crystal & system & method & remark & ⁷¹Ga NMR quadrupolar coupling parameter C_Q [MHz] \\
\hline
low-density amorphous structure of InGaZnO$_4$ at 5.24 grams per cubic centimetre & Ga atom (bonded to 4 O; 3.19 Å from the defect) at an O vacancy (charge +2; the missing O was bonded to 2 In and 1 Ga; nearest metals In at 2.4 Å, Ga at 2.5 Å, In at 2.6 Å, Ga at 3.2 Å and In at 3.4 Å) & HSE06 on r2SCAN geometries & such values missed their lab check; a learned potential made the glass & -23.4 \\